First-principles data

[optPBE-vdW] Ag6Ba2Sr in P-31m, neutral interstitial C, 27-atom supercell, referenced to the pure elements (remark: doubtful: it includes the strain energy of another functional's geometry): formation energy E_f = 3.42 eV
[DFT-r2SCAN] HfN4Nb2W in P-6m2, neutral vacancy on the W sublattice, 32-atom supercell, referenced to the pure elements: formation energy E_f = -1.07 eV
[DFT-HSE06] CdO8Sc4Zn in F-43m, neutral Zn antisite on the Sc site, 28-atom supercell, referenced to the pure elements (remark: doubtful: it includes the strain energy of another functional's geometry): formation energy E_f = 8.26 eV
[DFT-PBEsol] Cu2LaZn2 in I4/mmm, neutral vacancy on the Zn sublattice, 25-atom supercell, referenced to the pure elements: formation energy E_f = 1.16 eV